Calculated properties

1. GaB2As3 (P3m1): DFT-PBEsol density of states N(E) averaged over approximately EF ± 0.4 eV 0.106 states/eV per atom
2. CoZn5O6 (P3m1), +1% biaxial strain in the (0001) plane: DFT-PBEsol (remark: doubtful) density of states N(E) averaged over approximately EF ± 0.4 eV 0.183 states/eV per atom, spin polarisation of the electronic states near the Fermi level -83.11 %
3. Hf4ZrNbN6 (P3m1), -1.5% biaxial strain in the (0001) plane: SCAN density of states N(E) averaged over approximately EF ± 0.4 eV 0.300 states/eV per atom
4. WMoAl10 (P312): DFT-PBE density of states N(E) averaged over approximately EF ± 0.4 eV 0.189 states/eV per atom
5. HfZrAlN3 (P3m1): BLYP density of states N(E) averaged over approximately EF ± 0.4 eV 0.174 states/eV per atom
6. Ag12Sn3Sb (Pmm2), -1.5% uniaxial strain along [100]: revTPSS (remark: doubtful) density of states N(E) averaged over approximately EF ± 0.4 eV 0.252 states/eV per atom
7. CuNiO2 (Pmmm): DFT-PBE density of states N(E) averaged over approximately EF ± 0.4 eV 0.436 states/eV per atom, largest atomic spin magnetic moment 1.365 μ_B
8. HfZrNbGeO8 (I-4): DFT-PBE (remark: doubtful) density of states N(E) averaged over approximately EF ± 0.4 eV 0.311 states/eV per atom
9. NbSiC2 (P3m1), +2.4% uniaxial strain along [0001]: DFT-PBE density of states N(E) averaged over approximately EF ± 0.4 eV 0.233 states/eV per atom
10. Ru2CoSn (Fm-3m): optB88-vdW density of states N(E) averaged over approximately EF ± 0.4 eV 1.343 states/eV per atom, spin polarisation of the electronic states near the Fermi level -8.85 %, largest atomic spin magnetic moment 1.338 μ_B
11. Ti2CrN3 (C2/m): DFT-PBEsol density of states N(E) averaged over approximately EF ± 0.4 eV 0.460 states/eV per atom, spin polarisation of the electronic states near the Fermi level -7.54 %, Hill-averaged shear modulus GH 183.3 GPa, VRH Young's modulus 455.6 GPa, largest atomic spin magnetic moment 1.502 μ_B, Poisson's ratio (Voigt–Reuss–Hill average) 0.243
12. IrCo3Si8 (Cmmm): WC density of states N(E) averaged over approximately EF ± 0.4 eV 0.319 states/eV per atom